DFT results

H_O-doped Zn2SnO4 (P4122) at 1.56% O-site occupancy, 7.7×10²⁰ cm⁻³, periodic dopant array (neutral), site among 3 Zn and 1 Sn, lattice not relaxed for doping (undoped r2SCAN), site symmetry 1, without SOC
functional: TASK on r2SCAN geometries
remark: not checked against measurements
doping-induced valence band edge shift (aligned at the host cores): -0.020 eV
unfolded spectral weight of the valence band maximum: 94 %
H contribution to the valence band maximum: 0.0 %
ΔE_CBM (doped minus undoped, host cores aligned): 0.071 eV
spectral weight retained by the conduction band edge: 97 %
proportion of the CBM wavefunction residing on H: 1.1 %